DFT results

MgMoN2 [P63/mmc] / r2SCAN, Reuss's bound at 300 K / bulk modulus (Reuss bound) at room temperature calculated with r²SCAN 253.9 GPa